First-principles data

| crystal | system | functional | remark | lowest-energy charge state [e] |
|---|---|---|---|---|
| Co interstitial in a-La2Hf2O7 | Fermi level at mid-gap | PBEsol on r²SCAN geometries | not checked against measurements; a learned potential made the glass | 2 |
| interstitial Ge in 42% H a-SiC:H | Fermi level at mid-gap | DD-PBE0 on r²SCAN geometries | not checked against measurements; the glass is a bond-switching model; no lower charge was tried | 0.00 |